Calculated properties

When RuCaAs (P4/nmm, tetragonal) is calculated with r²SCAN+D3(BJ), the elastic constant C33 is 91.73 GPa, the elastic constant C44 is 40.41 GPa and the Poisson's ratio (Voigt–Reuss–Hill average) is 0.262.
We ran PBEsol on ordered Sr₂Zn₀.₅Cd₀.₅Pb₂OS₆ (P4̄, tetragonal) and found that its elastic constant C33 is 75.55 GPa, its elastic constant C44 is 15.22 GPa, its Poisson's ratio (Voigt–Reuss–Hill average) is 0.313, its polycrystalline P-wave velocity is 3.632 km/s, its aggregate shear-wave velocity V_S is 1.896 km/s and its Debye temperature Θ_D from the average sound velocity is 214.6 K.